First-principles data

r²SCAN gives an O atom (bonded to 1 In and 2 Ga; 3.08 Å from the defect) at an O vacancy with one H 2.6 Å away (charge -1; as H on metal; the missing O was bonded to 2 In and 2 Zn; the metals nearest to the vacant site are In at 1.6 Å, In at 2.0 Å, Zn at 2.2 Å, Zn at 2.3 Å and Ga at 3.4 Å) in low-density non-crystalline InGaZnO₄ (mass density 5.24 g/cm³) (remark: not checked against measurements; a learned potential made the glass; metals trap two of the electrons, and in HSE06 such forms are almost never as stable as charge +1; without the cell's charged background, about 0.2 eV higher per unit of positive charge; with the core hole its sign may differ) an initial-state O 1s core-level binding energy shift relative to the O average in the defect-free film of -0.15 eV and a ΔEB(O 1s, initial state) with respect to the same site in the defect-free cell of -0.17 eV.
r²SCAN gives an O atom (bonded to 1 In and 2 Ga; 3.49 Å from the defect) at interstitial H (charge +1; as a hydroxyl; nearest metals Ga at 2.4 Å, Ga at 2.5 Å, Ga at 2.7 Å, Ga at 2.7 Å and In at 3.5 Å) in amorphous indium gallium oxide with an atomic In:Ga ratio of 1:5 (remark: not checked against measurements; a learned potential made the glass; includes a lasting rearrangement of the glass; without the cell's charged background, about 0.2 eV higher per unit of positive charge; with the core hole its sign may differ) an initial-state O 1s core-level binding energy shift relative to the O average in the defect-free film of -0.42 eV and a ΔEB(O 1s, initial state) with respect to the same site in the defect-free cell of -0.04 eV.
r²SCAN predicts that an O atom (bonded to 3 Ga and 1 Zn; to 2 Ga and 1 Zn without the defect; 3.84 Å from the defect) at interstitial H (charge +1; as a hydroxyl; nearest metals Ga at 2.5 Å, Ga at 2.5 Å, Zn at 2.9 Å, In at 3.0 Å and In at 3.9 Å) in amorphous In-Ga-Zn oxide (In:Ga:Zn = 1:2:1) (remark: not checked against measurements; a learned potential made the glass; without the cell's charged background, about 0.2 eV higher per unit of positive charge; with the core hole its sign may differ) has an initial-state O 1s core-level binding energy shift relative to the O average in the defect-free film of -0.17 eV and a ΔEB(O 1s, initial state) with respect to the same site in the defect-free cell of 0.12 eV.
r²SCAN predicts that an O atom (bonded to 1 In and 2 Ga; 2.75 Å from the defect) at an O vacancy (charge 0; the missing O was bonded to 1 In and 2 Ga; nearest metals Ga at 1.5 Å, In at 1.5 Å, Ga at 2.5 Å, Ga at 3.3 Å and In at 3.4 Å) in amorphous In-Ga oxide (In:Ga = 1:2) (remark: not checked against measurements; a learned potential made the glass; with the core hole its sign may differ) has an initial-state O 1s core-level binding energy shift relative to the O average in the defect-free film of -0.30 eV and a ΔEB(O 1s, initial state) with respect to the same site in the defect-free cell of -0.23 eV.
r²SCAN gives an O atom (bonded to 2 In and 2 Zn; 3.35 Å from the defect) at an O vacancy (charge 0; the missing O was bonded to 2 In and 2 Zn; nearest metals In at 1.6 Å, Zn at 1.9 Å, In at 2.2 Å, Zn at 2.7 Å and In at 3.8 Å) in amorphous indium zinc oxide with an atomic In:Zn ratio of 5:1 (remark: not checked against measurements; a learned potential made the glass; it may ionize in a larger cell; with the core hole its sign may differ) an initial-state O 1s core-level binding energy shift relative to the O average in the defect-free film of 0.71 eV and a ΔEB(O 1s, initial state) with respect to the same site in the defect-free cell of 0.12 eV.
r²SCAN predicts that an O atom (bonded to 3 Ga; 3.37 Å from the defect) at an O vacancy holding one H (charge +1; as H on metal; the missing O was bonded to 2 Ga and 1 Zn; nearest metals Ga at 1.6 Å, Zn at 2.3 Å, Ga at 2.8 Å, Ga at 2.8 Å and Ga at 3.2 Å) in amorphous gallium zinc oxide with an atomic Ga:Zn ratio of 5:1 (remark: not checked against measurements; a learned potential made the glass; without the cell's charged background, about 0.2 eV higher per unit of positive charge; with the core hole its sign may differ) has an initial-state O 1s core-level binding energy shift relative to the O average in the defect-free film of -0.29 eV and a ΔEB(O 1s, initial state) with respect to the same site in the defect-free cell of 0.04 eV.
r²SCAN gives an O atom (bonded to 2 Ga and 1 Zn; 2.98 Å from the defect) at an O vacancy holding two H (charge +2; as one H on metal and a hydroxyl; the missing O was bonded to 1 Ga and 2 Zn; nearest metals Ga at 1.7 Å, Zn at 2.1 Å, Zn at 2.1 Å, Zn at 2.9 Å and Zn at 3.8 Å) in amorphous gallium zinc oxide with an atomic Ga:Zn ratio of 1:1 (remark: not checked against measurements; a learned potential made the glass; without the cell's charged background, about 0.2 eV higher per unit of positive charge; with the core hole its sign may differ) an initial-state O 1s core-level binding energy shift relative to the O average in the defect-free film of 0.19 eV and a ΔEB(O 1s, initial state) with respect to the same site in the defect-free cell of 0.23 eV.
r²SCAN gives an O atom (bonded to 3 Ga; 3.50 Å from the defect) at interstitial H (charge -1; as a hydroxyl; nearest metals Ga at 2.5 Å, Ga at 2.6 Å, Ga at 3.1 Å, Ga at 3.1 Å and Ga at 3.2 Å) in amorphous Ga2O3 (remark: not checked against measurements; a learned potential made the glass; metals trap two of the electrons; includes a lasting rearrangement of the glass; without the cell's charged background, about 0.2 eV higher per unit of positive charge; with the core hole its sign may differ) an initial-state O 1s core-level binding energy shift relative to the O average in the defect-free film of -0.81 eV and a ΔEB(O 1s, initial state) with respect to the same site in the defect-free cell of -0.41 eV.